Computed values

- the reaction SiH4* → SiH3* + H* on Si-terminated IrSi(011) (axes b < a < c) precovered with 4.4 PF3 per nm², 1.57 nm² cell: harmonic transition-state theory on optB88-vdW//rev-vdW-DF2 (remark: the same calculation in rev-vdW-DF2 missed its lab check on clean surfaces' barriers; an adsorbed state may be short-lived; the saddle is mainly another motion than the bond's breaking) base-10 logarithm of the per-site reverse rate constant in s⁻¹ at 300 °C and unit coverages 8.5
- dissociation of adsorbed H₂ into 2 H adatoms on Ru(0001) with CO preadsorbed at 5.9 nm⁻², simulation cell of 1.02 nm² in the surface plane: harmonic transition-state theory on rev-vdW-DF2 (remark: this method missed its lab check on clean surfaces' barriers) base-10 logarithm of the per-site reverse rate constant in s⁻¹ at 300 °C and unit coverages 7.0, log₁₀ of the reaction probability per gas-surface collision at 300 °C, without blocking by the layer 0.0
- the reaction CH3OH* → CH3O* + H* on Mo(110) precovered with 12.5 CO per nm², 1.12 nm² cell: harmonic transition-state theory on RPBE//rev-vdW-DF2 base-10 logarithm of the per-site reverse rate constant in s⁻¹ at 300 °C and unit coverages 3.6
- reaction Al(EtCp)(CH3)2* → Al(CH3)2* + (EtCp)* on Al/Ru-terminated RuAl(110): harmonic transition-state theory on RPBE//rev-vdW-DF2 (remark: further bonds break past the saddle) base-10 logarithm of the per-site reverse rate constant in s⁻¹ at 300 °C and unit coverages 5.7, log10 of the probability of reaction per surface impingement from the gas at 300 °C -1.8
- SiH₃CH₃(ads) → SiH₂CH₃(ads) + H(ads) on Si-terminated NbSi₂(101̄2), CH₃-precovered at 7.8 nm⁻², simulation cell of 1.53 nm² in the surface plane: harmonic transition-state theory on rev-vdW-DF2 (remark: this method missed its lab check on clean surfaces' barriers; the surface itself rearranges; the layer rearranges into a higher form than its reference, and a lower one may exist; an adsorbed state may be short-lived; the barrier may be far too high, as the path may not begin at the reactant's lowest pose; may include a further rebuilding of the surface) base-10 logarithm of the per-site reverse rate constant in s⁻¹ at 300 °C and unit coverages 7.8
- reaction Si₃H₈* → SiH₃SiH₂SiH₂* + H* on Si-terminated PtSi(011) (axes b < a < c) precovered with 15.8 Si per nm², simulation cell of 1.58 nm² in the surface plane: harmonic transition-state theory on RPBE//rev-vdW-DF2 (remark: the surface itself rearranges; the layer rearranges into a lower form than its reference; an adsorbed state may be short-lived; the search may have missed a lower arrangement of the layer) base-10 logarithm of the per-site reverse rate constant in s⁻¹ at 300 °C and unit coverages -4.3
- the reaction SiI2N(CH3)2* → SiIN(CH3)2* + I* on Si-terminated ZrSi2(021) (axes c < a < b): harmonic transition-state theory on optB88-vdW//rev-vdW-DF2 (remark: the same calculation in rev-vdW-DF2 missed its lab check on barriers; no saddle was found on the path) base-10 logarithm of the per-site reverse rate constant in s⁻¹ at 300 °C and unit coverages 4.0
- reaction Rh(CH2CHCHCH)(Cp)* → Rh(Cp)* + CH2CHCHCH* on Rh(100): harmonic transition-state theory on r²SCAN+rVV10//rev-vdW-DF2 (remark: the same calculation in rev-vdW-DF2 missed its lab check on barriers; the barrier may be too low, as DFT didn't follow the whole path) base-10 logarithm of the per-site reverse rate constant in s⁻¹ at 300 °C and unit coverages 4.2
- the reaction Zn(Me-amd)(C2H5)* → Zn(Me-amd)* + C2H5* on Co(0001), Me-amd: N,N'-dimethylacetamidinate: harmonic transition-state theory on rev-vdW-DF2 (remark: this method missed its lab check on barriers; an earlier saddle may be higher; a reactant or product has no intact minimum) base-10 logarithm of the per-site reverse rate constant in s⁻¹ at 300 °C and unit coverages 3.8
- the reaction SiI3N(C(CH3)(NCH3))(CH3)* → SiI2N(C(CH3)(NCH3))(CH3)* + I* on Co/Si-terminated CoSi2(110): harmonic transition-state theory on optB88-vdW//rev-vdW-DF2 (remark: the same calculation in rev-vdW-DF2 missed its lab check on barriers; the saddle has no imaginary mode on a rigid slab; DFT didn't follow the whole path) base-10 logarithm of the per-site reverse rate constant in s⁻¹ at 300 °C and unit coverages -7.6, log10 of the probability of reaction per surface impingement from the gas at 300 °C -0.1
- the reaction CCCHCHCC* → CHCHCC* + C2* on Si/Ti-terminated Ti5Si3(0001): harmonic transition-state theory on r²SCAN+rVV10//rev-vdW-DF2 (remark: the same calculation in rev-vdW-DF2 missed its lab check on barriers; run without spin, with rev-vdW-DF2's change with spin added; the program warned about an electronic state; an adsorbed atom has sunk below the surface) base-10 logarithm of the per-site reverse rate constant in s⁻¹ at 300 °C and unit coverages -15.7
- the reaction Si3H8* + Br* → SiH3SiH2SiH2* + HBr* on Mo/Si-terminated tetragonal MoSi2(110): harmonic transition-state theory on optB88-vdW//rev-vdW-DF2 (remark: the same calculation in rev-vdW-DF2 missed its lab check on barriers; a bond is so stretched that an adsorbate may be little more than its pieces) base-10 logarithm of the per-site reverse rate constant in s⁻¹ at 300 °C and unit coverages 12.9